DFT results

Q: What does r²SCAN+rVV10 give for wurtzite AlN with Mg on 12.5% of the cation sites and Hf on 12.5% of the cation sites (stress-free, one quasi-random Al36Mg6Hf6N48 cell, uniform polarization reversal through the layered hexagonal structure)?
A: The volume per cation site (at the transition state) is 21.19 Å³, the c/a ratio (at the transition state) is 1.297 and the calculated band gap (at the transition state) is 2.2 eV.

Q: What does PBEsol on r²SCAN+rVV10 geometries give for a short-circuited WN(0001)/Al0.67Sc0.33N(0001)/WN(0001) capacitor with a wurtzite film and W-terminated electrodes (single-domain ordered alloy film of 8 cation planes, less abundant cation in zigzag chains, atomically sharp contacts to NiAs-type WN strained to the film) (remark: the same calculation in HSE06 missed its lab check)?
A: The electron barrier (interface that the polarization points away from) is 0.42 eV, the electron barrier (interface that the polarization points toward) is 1.27 eV, the hole barrier (interface that the polarization points away from) is 2.44 eV and the hole barrier (interface that the polarization points toward) is 1.60 eV.

Q: What does detailed balance with unit sticking on optB88-vdW//rev-vdW-DF2 give for atomic Zn adsorbed on Co(0001) (remark: the same calculation in rev-vdW-DF2 missed its lab check on binding energies)?
A: The log10 of the desorption rate constant in s⁻¹ (200 °C) is -0.4, the log10 of the desorption rate constant in s⁻¹ (300 °C) is 2.0 and the log10 of the desorption rate constant in s⁻¹ (400 °C) is 3.7.

Task: estimate the HSE06-D3(BJ)//r²SCAN+rVV10 result for the etch step (*O)3SiCl + HF(g) → (*O)2SiClF + *OH (HF breaking the Si-O back bond) on α-cristobalite SiO2(101) surface with 4.9 single silanols/nm² (1.63 nm² slab model).
Answer: calculated gap of the thin slab with its surface states (before the step) 7.70 eV, highest occupied level of the slab (before the step, relative to vacuum) -9.13 eV, lowest unoccupied level of the slab (before the step, relative to vacuum) -1.43 eV, calculated gap of the thin slab with its surface states (at the transition state) 7.21 eV and calculated gap of the thin slab with its surface states (with the products adsorbed) 7.63 eV

Q: What does scalar-relativistic LDA give for the silicon–sulfur neutral-atom pair in isolation (lowest electronic state found, relative to the separated-atom limit) (remark: not checked against measurements)?
A: The interaction energy (0.4 Å apart) is 1090.7 eV, the interaction energy (0.45 Å apart) is 800.9 eV, the interaction energy (0.5 Å apart) is 589.3 eV, the interaction energy (0.6 Å apart) is 336.4 eV, the interaction energy (0.7 Å apart) is 205.5 eV and the interaction energy (0.8 Å apart) is 132.4 eV.

Q: What does r²SCAN+rVV10 give for cation-deficient wurtzite Al0.75Sc0.25N with 2.08% of cation sites vacant to compensate Zr on 6.25% of cation sites ((0001) film, in-plane biaxial strain -1%, a single quasi-random Al32Sc12Zr3N48 configuration)?
A: The mean Born effective charge of N (perpendicular to c) is -2.76 e and the mean Born effective charge of N (along c) is -2.95 e.

Q: What does PBE0-D3(BJ)//ωB97X-D3(BJ) give for gaseous AlH2(nBu) (name: butyldihydridoaluminium)?
A: The vertical ionization energy is 9.33 eV and the adiabatic ionization energy is 8.40 eV.

Task: estimate the transition-state theory on r²SCAN-D4//PBE0-D3(BJ) result for the gas-phase reaction SiMe3Et → SiHMe3 + C2H4 (remark: not checked against measurements).
Answer: log10 of the high-pressure rate constant in s⁻¹ (200 °C) -27.3, log10 of the high-pressure rate constant in s⁻¹ (300 °C) -20.2 and log10 of the high-pressure rate constant in s⁻¹ (400 °C) -15.3

Task: estimate the HSE06 on r²SCAN geometries result for an O atom (neighbours Ga at 1.84 Å (which has 4 O), Ga at 1.97 Å (4 O), In at 2.15 Å (5 O), Zn at 2.43 Å (4 O); 2.61 Å from the defect) at interstitial H (charge 0; as H on metal; nearest metals Zn at 1.8 Å, Zn at 2.3 Å, Zn at 2.3 Å, Ga at 2.3 Å and Ga at 2.5 Å) in amorphous 4:1:1 indium-gallium-zinc oxide (remark: a learned potential made the glass; the structure isn't a minimum in HSE06; this form is never the stable one in HSE06).
Answer: isotropic ¹⁷O hyperfine coupling -19.9 MHz, principal ¹⁷O hyperfine value (smallest in size) -10.2 MHz, principal ¹⁷O hyperfine value (middle in size) -10.5 MHz and principal ¹⁷O hyperfine value (largest in size) -39.1 MHz

Task: estimate the r²SCAN with half a core hole result for an O atom (neighbours Zn at 1.94 Å (which has 4 O), Zn at 1.96 Å (3 O), Zn at 2.16 Å (5 O), In at 2.27 Å (6 O); 2.52 Å from the defect) at an O vacancy (charge +2; the missing O was bonded to 1 In and 3 Zn; nearest metals Zn at 2.1 Å, In at 2.2 Å, Zn at 2.3 Å, Zn at 2.4 Å and In at 3.4 Å) in amorphous oxide of In and Zn in the atomic ratio 1:3 (broadening = 1 eV, energy calibrated to expt. ZnO peak) (remark: not checked against measurements; a learned potential made the glass; includes a lasting rearrangement of the glass).
Answer: peak cross-section of the O K-edge absorption (1st of 5 peaks) 1.19 Mb, peak cross-section of the O K-edge absorption (2nd of 5 peaks) 0.97 Mb, peak cross-section of the O K-edge absorption (3rd of 5 peaks) 0.94 Mb, peak cross-section of the O K-edge absorption (4th of 5 peaks) 0.46 Mb and peak cross-section of the O K-edge absorption (5th of 5 peaks) 0.50 Mb

Q: What does LAK on r²SCAN geometries give for an O atom (bonded to 2 In, 1 Ga and 1 Zn; 3.63 Å from the defect) at an O vacancy (charge +2; the missing O was bonded to 3 In and 1 Zn; nearest metals In at 2.1 Å, Zn at 2.2 Å, In at 2.4 Å, In at 2.9 Å and Ga at 3.0 Å) in amorphous InGaZnO4 (remark: such values missed their lab check; a learned potential made the glass)?
A: The quadrupole coupling C_Q of ¹⁷O is 1.78 MHz.

Task: estimate the r²SCAN+rVV10 result for wurtzite AlN with Sc on 16.7% of the cation sites (stress-free, one quasi-random Al40Sc8N48 cell).
Answer: lattice constant a 3.180 Å and lattice constant c 4.997 Å

Task: estimate the transition-state theory on r²SCAN+rVV10 (no better than guessing on published processes) result for the initial uptake of tricarbonyl(trimethylenemethane)ruthenium after the inhibitor acetic acid (100 Pa; a layer with a one-molecule gap in each cell wherever it stays) on TiN(111) bearing a full monolayer of O on the next N sites, one third of them capped with H, vs. amorphous SiO2 at 4.1 OH/nm² (partial pressure of the precursor: 10 Pa) (remark: this method missed its lab check on sticking probabilities; first steps on ideal surfaces, not a film's selectivity; one patch of a glass that a learned potential made; the reference surface relaxed to a lower form; the slab has a lower form; this approach missed its lab check on selectivity; uptake on oxidised TiN is rough).
Answer: log10 of the uptake rate on oxidised TiN over that on SiO2 (150 °C) -0.1

Q: What does rev-vdW-DF2 give for SiF2N(CH3)2(ads) on CoSi2(111) with Si termination?
A: The net Bader charge on the adsorbate is -0.22 e, the work function change on adsorption (one adsorbate per 1.12 nm²) is -0.54 eV and the highest harmonic wavenumber of the adsorbate is 3057 cm-1.

Task: estimate the harmonic transition-state theory on optB88-vdW//rev-vdW-DF2 result for the reaction SiH2* → SiH* + H* on Sc/Si-terminated ScSi(010) (axes c < a < b) (remark: the same calculation in rev-vdW-DF2 missed its lab check on barriers; the program warned about an electronic state; the barrier may be too low, as DFT didn't follow the whole path).
Answer: log10 of the forward rate constant in s⁻¹ (200 °C) 11.1, log10 of the forward rate constant in s⁻¹ (300 °C) 11.4, log10 of the forward rate constant in s⁻¹ (400 °C) 11.7 and log10 of the backward rate constant in s⁻¹ (300 °C, per site at unit coverages) 6.9

Q: What does rev-vdW-DF2 give for CO* on Al/Ir-terminated IrAl(110) (lateral cell area: 1.02 nm²)?
A: The work function (7.8 per nm²) is 5.22 eV, the mean Bader charge per adsorbate (7.8 per nm²) is -0.19 e, the work function (9.8 per nm²) is 5.22 eV, the mean Bader charge per adsorbate (9.8 per nm²) is -0.22 e, the work function (11.7 per nm²) is 5.28 eV and the mean Bader charge per adsorbate (11.7 per nm²) is -0.25 e.